Crystal & Symmetry & Case & Method & Result \\
\hline
AlZn$_{4}$Au$_{3}$Ba$_{2}$ & P$\bar{4}$m2, #115 & neutral missing zinc atom (v$_\text{Zn}$) (site 2 of 3), 40-site supercell, all Δμ = 0 relative to the elemental phases & DFT-r2SCAN & formation energy 0.61 eV \\
D024 Pd$_{3}$Ti & - & - & WC & density of states within about 0.4 eV of the Fermi level 0.513 states/eV per atom \\
Zn2CdTe3 & Cmc21 & (100) surface, 13.1 Å film & r2SCAN+rVV10 & electron affinity 3.41 eV \\
Al$_{2}$Ga$_{3}$As$_{3}$PSb & C2, #5 & - & DFT-r2SCAN & formation energy -0.45 eV/atom \\
V7Ru & I4/mmm & (100) surface, 10.5 Å film & r2SCAN+SOC & density of states within about 0.2 eV of the Fermi level 1.098 states/eV per atom \\
SiC$_{2}$N$_{4}$ & Pn$\bar{3}$m, #224 & - & DFT-r2SCAN & calculated widest gap near the Fermi level 4.808 eV; calculated gap between filled and empty levels 4.808 eV \\
CaAg2In & Fm-3m & (110) surface, 7.3 Å film & r2SCAN+D3(BJ)-ATM & work function 3.52 eV \\
TiMo & Pmmn & (100) surface, 4.4 Å film & DFT-r2SCAN & density of states within about 0.2 eV of the Fermi level 1.328 states/eV per atom \\